DFT results

Compound, Symmetry, System, Theory, Remark, Result
titanium niobium silicide (TiNbSi4), F222, "(110)-oriented surface, slab thickness = 4.1 Å", DFT-PBE, -, density of states within about 0.2 eV of the Fermi level 0.629 states/eV per atom
La, -, "film, in (0001) orientation,, ≈12 Å thick, La → Y substitution at the outermost La sites", DFT (LDA), -, density of states within about 0.2 eV of the Fermi level 1.752 states/eV per atom
ordered ThSi0.5Ge0.5, Pmc21, -, DFT-r2SCAN, -, density of states within about 0.2 eV of the Fermi level 0.470 states/eV per atom
SnSTe, P3m1, -, DFT (LDA), -, density of states within about 0.2 eV of the Fermi level 0.319 states/eV per atom
ReSTe, R3m, -, DFT-PBEsol, -, density of states within about 0.2 eV of the Fermi level 0.744 states/eV per atom; mean Fermi velocity 3.241 10⁵ m/s
ordered CoGe0.4Si0.6(101), P4/mmm, slab thickness = 10.8 Å, DFT-r2SCAN, -, density of states within about 0.2 eV of the Fermi level 0.436 states/eV per atom; spin polarisation near the Fermi level 10.44 %; largest spin moment on one atom 1.229 μB
Ag2CuAl2 intermetallic, Immm, "(001)-oriented surface, slab thickness = 13.6 Å", PW91, doubtful, density of states within about 0.2 eV of the Fermi level 0.488 states/eV per atom
tetragonal WSi2, I4/mmm, "(110) surface, 11.3 Å film", DFT-PBE, -, density of states within about 0.2 eV of the Fermi level 0.472 states/eV per atom
NiH, Fm-3m, "(110) surface, 6.5 Å film", DFT-PBEsol, -, density of states within about 0.2 eV of the Fermi level 0.660 states/eV per atom
AlCu, R-3m, "(11-20) surface, 8.3 Å film", DFT-PBE, -, density of states within about 0.2 eV of the Fermi level 0.435 states/eV per atom
tantalum niobium phosphide (Ta2NbP3), -, "film, in (10-10) orientation,, thickness ≈ 10 Å, indexed as {11-20} in the underlying hexagonal cell, W substituted for the outermost Ta", DFT (LDA), -, density of states within about 0.2 eV of the Fermi level 0.639 states/eV per atom
Ta2NbC3, I4/mmm, "(001) surface, 13.5 Å film", DFT-PBEsol, -, density of states within about 0.2 eV of the Fermi level 0.301 states/eV per atom
FeSb, P63/mmc, "(11-20) surface, 4.0 Å film", DFT-PBEsol, -, density of states within about 0.2 eV of the Fermi level 1.426 states/eV per atom; spin polarisation near the Fermi level -61.50 %; largest spin moment on one atom 2.204 μB
NbW2 intermetallic, Cmmm, -, DFT-PBE, -, density of states within about 0.2 eV of the Fermi level 0.454 states/eV per atom
CdI2-type VTe2, -, "2D sheet, 2-layer", r2SCAN+D3(BJ), -, density of states within about 0.2 eV of the Fermi level 0.627 states/eV per atom; spin polarisation near the Fermi level 75.60 %; largest spin moment on one atom 1.607 μB
D019 Ti3In, -, -, DFT-r2SCAN, doubtful, density of states within about 0.2 eV of the Fermi level 0.737 states/eV per atom
Zr3Cd intermetallic, -, "film, in (111) orientation,, ≈8-Å-thick layer", DFT-PBE, -, density of states within about 0.2 eV of the Fermi level 1.487 states/eV per atom
hafnium tungsten oxide (Hf3WO8), Cmmm, "(100)-oriented surface, slab thickness = 3.4 Å", DFT (LDA), -, density of states within about 0.2 eV of the Fermi level 1.012 states/eV per atom
titanium niobium germanide (TiNbGe2), Cmmm, "(010)-oriented surface, slab thickness = 9.4 Å", DFT-PBEsol, -, density of states within about 0.2 eV of the Fermi level 0.691 states/eV per atom
full-Heusler MnNi2Ge(110), -, slab thickness = 6.1 Å, DFT-PBEsol, -, density of states within about 0.2 eV of the Fermi level 0.575 states/eV per atom; spin polarisation near the Fermi level -8.86 %; largest spin moment on one atom 3.583 μB
hcp Ag(0001), -, slab thickness = 9.5 Å, DFT-r2SCAN, -, density of states within about 0.2 eV of the Fermi level 0.281 states/eV per atom
La3Y, P63/mmc, "(0001) surface, 6.0 Å film", DFT-PBE, -, density of states within about 0.2 eV of the Fermi level 1.903 states/eV per atom
NiAgCu2 intermetallic, P-3m1, -, DFT-PBE, -, density of states within about 0.2 eV of the Fermi level 0.583 states/eV per atom; mean Fermi velocity 5.041 10⁵ m/s
copper oxide (CuO), P42/mmc, "(101)-oriented surface, slab thickness = 7.7 Å", DFT (LDA), -, density of states within about 0.2 eV of the Fermi level 0.723 states/eV per atom
tantalum molybdenum nitride (TaMo3N4), P-3m1, "(10-10)-oriented surface, slab thickness = 9.9 Å", WC, -, density of states within about 0.2 eV of the Fermi level 0.489 states/eV per atom
Ti2CN, P4/mmm, "(110) surface, 6.4 Å film", DFT-PBEsol, -, density of states within about 0.2 eV of the Fermi level 0.307 states/eV per atom
AuCuSn2 intermetallic, P-3m1, "(11-20)-oriented surface, slab thickness = 8.5 Å", DFT-PBEsol, -, density of states within about 0.2 eV of the Fermi level 0.465 states/eV per atom
ordered Zr0.2Ti0.8N(001), Immm, slab thickness = 15.2 Å, DFT-PBEsol, -, density of states within about 0.2 eV of the Fermi level 0.453 states/eV per atom
NiFe intermetallic, P-6m2, "(11-20)-oriented surface, slab thickness = 7.4 Å", RPBE, -, density of states within about 0.2 eV of the Fermi level 1.038 states/eV per atom; spin polarisation near the Fermi level -64.93 %; largest spin moment on one atom 3.067 μB
titanium vanadium carbide (TiVC2), R-3m, "(10-10)-oriented surface, slab thickness = 3.5 Å", DFT-PBE, -, density of states within about 0.2 eV of the Fermi level 0.424 states/eV per atom
W3GeSi5, Fmm2, -, DFT-PBEsol, -, density of states within about 0.2 eV of the Fermi level 0.107 states/eV per atom
CoZnAsBr(11-20), R3m, slab thickness = 3.5 Å, DFT-PBEsol, -, density of states within about 0.2 eV of the Fermi level 0.604 states/eV per atom